{"formula": "fluorinated (-111) surface of monoclinic ZrO2 with 18.0 F atoms per nm²", "case": "reaction Zr(tfac)2* + F* + Htfac(g) → Zr(tfac)3* + HF(g) (tfac = trifluoroacetylacetonate) at a top Zr atom (originally bonded to 6 F; already out on the surface, 6.4 Å from its lattice site), surface: rebuilt, cell area: 1.33 nm²", "xc": "HSE06-D3(BJ)//r2SCAN+rVV10", "remark": "not checked against measurements; crowded by its periodic images; includes a rearrangement of the surface; the surface has many rebuilt forms, and lower ones may exist; the surface is metastable, as it has a lower form", "ΔE of ligand uptake [eV]": 0.24}
{"formula": "fivefold site on the (01-12) surface of GaF3", "case": "reaction Ga(C2H5)* + F* + Zn(C2H5)2(g) → Ga(C2H5)2* + ZnF(C2H5)(g) at a top Ga atom (originally bonded to 5 F), 2.01 nm² surface cell", "xc": "RPBE//r2SCAN+rVV10", "remark": "not checked against measurements; a state may be metastable", "ΔE of ligand uptake [eV]": -0.03}
{"formula": "CdF2(111)", "case": "reaction Cd* + F* + C2H6(g) → Cd(C2H5)* + HF(g) at a top Cd atom (originally bonded to 7 F), 1.50 nm² cell", "xc": "ωB97M-V//r2SCAN+rVV10", "remark": "not checked against measurements; a state may be metastable", "ΔE of ligand uptake [eV]": 2.21}
{"formula": "fivefold-coordinated site on the α-AlF3 (01-12) surface", "case": "reaction Al(N2H4)* + N2H4(g) → Al(N2H4)2* at a top Al atom (originally bonded to 5 F), 1.92 nm² surface cell", "xc": "rev-vdW-DF2//r2SCAN+rVV10", "remark": "not checked against measurements; a state may be metastable", "ΔE of ligand uptake [eV]": -0.65}
{"formula": "CuCl(110)", "case": "reaction Cu(THF)* + THF(g) → Cu(THF)2* at a top Cu atom (originally bonded to 3 Cl), 1.60 nm² cell", "xc": "HSE06-D3(BJ)//r2SCAN+rVV10", "remark": "not checked against measurements; a state may be metastable; the whole slab distorted, so it may not be the real surface", "ΔE of ligand uptake [eV]": -0.32}
{"formula": "bare (111) facet of bixbyite-structured Y2O3", "case": "reaction YCl3* + CO(g) → YCl3(CO)* at a top Y atom (originally bonded to 5 O), 1.94 nm² surface cell", "xc": "rev-vdW-DF2//r2SCAN+rVV10", "remark": "not checked against measurements; a state may be metastable", "ΔE of ligand uptake [eV]": 0.20}
{"formula": "δ-phase ZnCl2(100)", "case": "reaction Zn* + Cl* + H2O(g) → Zn(OH)* + HCl(g) at a top Zn atom (originally bonded to 4 Cl), 1.82 nm² surface cell", "xc": "RPBE//r2SCAN+rVV10", "remark": "not checked against measurements", "ΔE of ligand uptake [eV]": 0.35}
{"formula": "(10-10) surface of LaCl3", "case": "reaction La* + Cl* + H2O(g) → La(OH)* + HCl(g) at a top La atom (originally bonded to 8 Cl), 1.96 nm² surface cell", "xc": "RPBE//r2SCAN+rVV10", "remark": "not checked against measurements", "ΔE of ligand uptake [eV]": 0.23}
{"formula": "Cl-terminated m-HfO2(-111) (9.2 Cl nm⁻²)", "case": "reaction Hf(dmae)2* + Cl* + Hdmae(g) → Hf(dmae)3* + HCl(g) (dmae = 2-dimethylaminoethoxide) at a top Hf atom (originally bonded to 4 O and 3 Cl), 1.31 nm² surface cell", "xc": "rev-vdW-DF2//r2SCAN+rVV10", "remark": "not checked against measurements; includes the strain of a crowded layer; may include a rearrangement of the surface", "ΔE of ligand uptake [eV]": -0.01}
{"formula": "NiCl2(10-14) slab with one more NiCl2 unit", "case": "reaction Ni(PEt3)* + PEt3(g) → Ni(PEt3)2* at the added Ni atom (originally bonded to 4 Cl), 1.44 nm² surface cell", "xc": "RPBE//r2SCAN+rVV10", "remark": "not checked against measurements; another spin state is close in energy", "ΔE of ligand uptake [eV]": -0.16}
{"formula": "β-phase PbF2(111)", "case": "reaction PbI* + F* + SiI4(g) → PbI2* + SiFI3(g) at a top Pb atom (originally bonded to 7 F), 1.35 nm² surface cell", "xc": "HSE06-D3(BJ)//r2SCAN+rVV10", "remark": "not checked against measurements; may include a rearrangement of the surface", "ΔE of ligand uptake [eV]": -1.22}
{"formula": "HfF4(100)", "case": "reaction Hf(OiPr)2* + F* + iPrOH(g) → Hf(OiPr)3* + HF(g) at a top Hf atom (originally bonded to 6 F), 1.52 nm² cell", "xc": "HSE06-D3(BJ)//r2SCAN+rVV10", "remark": "not checked against measurements; a state may be metastable", "ΔE of ligand uptake [eV]": 0.73}
{"formula": "β-ZrF4(100)", "case": "reaction Zr* + F* + iPrOH(g) → Zr(OiPr)* + HF(g) at a top Zr atom (originally bonded to 6 F), 1.54 nm² cell", "xc": "r2SCAN+rVV10", "remark": "not checked against measurements", "ΔE of ligand uptake [eV]": -0.18}
{"formula": "fluorinated (111) facet of bixbyite In2O3 carrying 3.4 F per square nanometre", "case": "reaction In(OiPr)* + F* + iPrOH(g) → In(OiPr)2* + HF(g) at a top In atom (originally bonded to 3 O and 3 F), 1.78 nm² surface cell", "xc": "HSE06-D3(BJ)//r2SCAN+rVV10", "remark": "not checked against measurements", "ΔE of ligand uptake [eV]": -0.08}
{"formula": "ZnF2(110) slab with one more ZnF2 unit", "case": "reaction Zn* + PMe3(g) → Zn(PMe3)* at the added Zn atom (originally bonded to 5 F), 1.65 nm² surface cell", "xc": "HSE06-D3(BJ)//r2SCAN+rVV10", "remark": "not checked against measurements; a state may be metastable", "ΔE of ligand uptake [eV]": -1.98}
{"formula": "(10-14) surface of MnCl2", "case": "reaction Mn(Me2amd)* + Cl* + H(Me2amd)(g) → Mn(Me2amd)2* + HCl(g) (Me2amd = N,N'-dimethylacetamidinate) at a top Mn atom (originally bonded to 5 Cl), 1.58 nm² surface cell", "xc": "rev-vdW-DF2//r2SCAN+rVV10", "remark": "not checked against measurements", "ΔE of ligand uptake [eV]": 0.51}
{"formula": "(001) surface of SnF4", "case": "reaction Sn(tfac)3* + F* + Htfac(g) → Sn(tfac)4* + HF(g) (tfac = trifluoroacetylacetonate) at a top Sn atom (originally bonded to 6 F), 1.65 nm² surface cell", "xc": "ωB97M-V//r2SCAN+rVV10", "remark": "not checked against measurements; a state is an ion pair, not a neutral adsorbed molecule; a state may be metastable; crowded by its periodic images", "ΔE of ligand uptake [eV]": 0.02}
{"formula": "amorphous SiO2 with 1.4 free OH per nm²", "case": "reaction Si(dmae)2* + Hdmae(g) → Si(dmae)3* + H* (on O) (dmae = 2-dimethylaminoethoxide) at a top Si atom (originally bonded to 4 O), 1.45 nm² cell", "xc": "rev-vdW-DF2//r2SCAN+rVV10", "remark": "not checked against measurements; a state is an ion pair, not a neutral adsorbed molecule; a state may be metastable; another Si also takes a fifth neighbour, which the equation doesn't show; crowded by its periodic images; one patch of a glass that a learned potential made; the site is in a strained three-membered ring; the surface is metastable, as it has a lower form", "ΔE of ligand uptake [eV]": -0.99}
{"formula": "(01-12) surface of InF3", "case": "reaction In(OH)* + F* + H2O(g) → In(OH)2* + HF(g) at a top In atom (originally bonded to 6 F), 1.17 nm² surface cell", "xc": "rev-vdW-DF2//r2SCAN+rVV10", "remark": "not checked against measurements", "ΔE of ligand uptake [eV]": 0.10}
{"formula": "GaN(0001) with three F for every four top Ga atoms", "case": "reaction Ga* + F* + SiI4(g) → GaI* + SiFI3(g) at a top Ga atom (originally bonded to 3 N and 3 F), 1.40 nm² surface cell", "xc": "ωB97M-V//r2SCAN+rVV10", "remark": "not checked against measurements; the polar slab has an unscreened field", "ΔE of ligand uptake [eV]": -1.43}
{"formula": "bare (0001) surface of α-Al2O3", "case": "reaction AlCl3(CO)* + CO(g) → AlCl3(CO)2* at a top Al atom (originally bonded to 3 O), 1.37 nm² surface cell", "xc": "RPBE//r2SCAN+rVV10", "remark": "not checked against measurements; a state may be metastable; the last uptake includes an O atom's return to its site", "ΔE of ligand uptake [eV]": 0.65}
{"formula": "NiF2(110)", "case": "reaction Ni* + F* + HNMe2(g) → Ni(NMe2)* + HF(g) at a top Ni atom (originally bonded to 5 F), 1.20 nm² cell", "xc": "ωB97M-V//r2SCAN+rVV10", "remark": "not checked against measurements", "ΔE of ligand uptake [eV]": 1.39}
{"formula": "(110) surface of CuBr", "case": "reaction Cu(NH3)* + NH3(g) → Cu(NH3)2* at a top Cu atom (originally bonded to 3 Br), 1.78 nm² surface cell", "xc": "r2SCAN+rVV10", "remark": "not checked against measurements; a state is an ion pair, not a neutral adsorbed molecule; the whole slab distorted, so it may not be the real surface", "ΔE of ligand uptake [eV]": -0.88}
{"formula": "(010) surface of YF3", "case": "reaction YI* + F* + HI(g) → YI2* + HF(g) at a top Y atom (originally bonded to 8 F), 1.66 nm² surface cell", "xc": "rev-vdW-DF2//r2SCAN+rVV10", "remark": "not checked against measurements", "ΔE of ligand uptake [eV]": 0.28}